Simulation summary

CaCe2S2F4 [I4/mmm] was studied in DFT-r2SCAN, where its absolute difference between majority- and minority-spin VBM energies equals 1.70 eV and its conduction band edge splitting ΔEc between spin channels equals 0.20 eV.
Ca2Pd2Ge [Fdd2] was studied in DFT-r2SCAN, where its rigidity modulus equals 26.1 GPa, its elastic modulus equals 69.0 GPa, its Poisson's ratio ν equals 0.32, its crystallographic density Dx equals 5.67 g/cm3, its B equals 65.5 GPa and its universal anisotropy index A^U equals 0.29.
FePt5As [P4/mmm] was studied in DFT-r2SCAN, where its maximum ρλ over the transport axes equals 41.3 ×10⁻¹⁶ Ω m².
Ni15O16 [R-3m] was studied in r2SCAN+U, where its orbital-resolved DOS at EF for Ni 3d (eV⁻¹ per Ni atom) equals 0.11 and its orbital-resolved DOS at EF for O 2p (eV⁻¹ per O atom) equals 0.22.
CrIr2Zn2 [I4/mmm] was studied in DFT-r2SCAN, where its mean Cr Bader volume equals 8.9 Å3, its mean Ir Bader volume equals 18.3 Å3 and its mean Zn Bader volume equals 11.1 Å3.
Within DFT-r2SCAN, Ba2PtAu3Sn4 [P-4m2] is found to have a closest Au–Sn contact distance of 2.74 Å, a closest Pt–Sn contact distance of 2.74 Å and a closest Ba–Pt contact distance of 3.61 Å.
Within DFT-r2SCAN, Sc2PtAuGe2 [P3m1] is found to have a L* of 76, a CIE a* of 1, a yellowness (b*) of -2 and a C* value in CIELAB color space of 2.
Pd2Pt4Cu [C2/m] was studied in DFT-r2SCAN, where its abs. cross section per particle volume (small sphere in water, 400–700 nm) equals 12 μm²/μm³ and its abs. cross section per particle volume (small sphere in water, 700–1350 nm) equals 2.2 μm²/μm³.
Sc6RhSe2 [P-62m] was studied in DFT-r2SCAN, where its net magnetization equals 0.09 μ_B/atom.
K3Pb2Cl8 [P-1] was studied in r2SCAN+rVV10, where its electron effective mass equals 13.00 m_0.
Within r2SCAN+U, FePd2F8 [C2/m] is found to have a heat of formation of -1.81 eV atom⁻¹.
CaLaZn3 [Cmcm] was studied in DFT-r2SCAN, where its average Bader charge of Ca equals 1.30 e, its average Bader charge of La equals 1.38 e and its average Bader charge of Zn equals -0.89 e.
V4Cr2Ga3N3 [C2/c] was studied in DFT-r2SCAN, where its average Bader charge of V equals 1.25 e, its average Bader charge of Cr equals 0.93 e, its average Bader charge of Ga equals -0.59 e and its average Bader charge of N equals -1.69 e.
Within r2SCAN+rVV10, LuOI (lutetium oxyiodide) [P4/nmm] is found to have a mean Lu Bader volume of 13.2 Å3, a mean O Bader volume of 12.2 Å3 and a mean I Bader volume of 42.3 Å3.
Cs2RbIrO6 [Fm-3m] was studied in DFT-r2SCAN, where its energy spacing of the two uppermost valence bands equals 0.00 eV.
Within r2SCAN+rVV10, Bi2CuSbSe5 [Cmc2_1] is found to have an a-axis electron effective mass of 0.14 m_0, an electron effective mass me* along the c direction of 0.25 m_0 and an electron effective mass along [010] of 0.98 m_0.
Within DFT-r2SCAN, TiPdPtZn [F-43m] is found to have an unscreened plasma frequency of 4.27 eV, a Fermi velocity vF (rms) of 3.90 ×10⁵ m/s and a ρ0 × λ of 11.0 ×10⁻¹⁶ Ω m².
Within DFT-r2SCAN, Ti6Co5Cu [Immm] is found to have a Fermi-level density of states of 0.64 per eV per atom.
Within r2SCAN+U, Cs2RbUF8 [I-4m2] is found to have a V/N of 21.2 Å3/atom.
SmIrIn2 [Cmcm] was studied in DFT-r2SCAN, where its orbital-resolved DOS at EF for Sm 5d (eV⁻¹ per Sm atom) equals 0.77, its orbital-resolved DOS at EF for Ir 5d (eV⁻¹ per Ir atom) equals 0.41, its orbital-resolved DOS at EF for In 5s (eV⁻¹ per In atom) equals 0.049 and its orbital-resolved DOS at EF for In 5p (eV⁻¹ per In atom) equals 0.43.
Sc2HfTiN4 [P2/m] was studied in DFT-r2SCAN, where its average Bader charge of Sc equals 1.79 e, its average Bader charge of Hf equals 2.21 e, its average Bader charge of Ti equals 1.86 e and its average Bader charge of N equals -1.91 e.
RbFeCrTe3 [P2_1/m] was studied in r2SCAN+rVV10, where its maximum ρλ over the transport axes equals 808 ×10⁻¹⁶ Ω m² and its spin polarisation of the current equals 34 %.
Ir2VSi [P4/mmm] was studied in DFT-r2SCAN, where its orbital-resolved DOS at EF for Ir 5d (eV⁻¹ per Ir atom) equals 0.19, its orbital-resolved DOS at EF for V 3d (eV⁻¹ per V atom) equals 0.87 and its orbital-resolved DOS at EF for Si 3p (eV⁻¹ per Si atom) equals 0.063.
Within DFT-r2SCAN, ZrTiMoRh [P4mm] is found to have a bulk elastic modulus of 178 GPa.